BaIrO3 (Pm-3m) | r²SCAN | cohesive energy per atom: 5.25 eV/atom
orthorhombic silicon(IV) sulfide | r²SCAN+rVV10 | cohesive energy per atom: 4.40 eV/atom; vs experimental value: cohesive energy = 4.21 eV per atom (heats of formation)